Sr2MgMn2P2O2 (P-3m1) by r²SCAN → volumetric mass density 3.88 g/cm³, energy relative to competing phases 327 meV atom⁻¹, atomisation energy per atom 4.25 eV/atom
Ba5Nb5O14 (P2/m) by r²SCAN → E_f -3.0 eV/atom